Computed values

At the r2SCAN+rVV10 level, CsEuCl3 in Pm-3m shows a compression modulus of 26 GPa.